First-principles data

Crystal  System  Theory  Remark  Result
HfSe2(1L)/In2S3(1L) stack (polar In2S3, α-In2Se3 prototype)  1×1 cell on a 1×1 polar layer, mismatch taken up by the polar layer, as its dipole flips from pointing away from HfSe2 to pointing at it  HSE06-D3(BJ) on r2SCAN+rVV10 geometries  not checked against measurements  change in the electric potential rise from the lower to the upper vacuum region 3.438 V
sphalerite zinc monoselenide  Sb replacing Zn, q = +1  r2SCAN + T-matrix  not checked against measurements; the defect's scattering is probably a little low; a charged defect's resonance can depend on the cell's size  lowest resonant phonon-scattering frequency, sharp or broad, from the scattering phase shifts 1.1 THz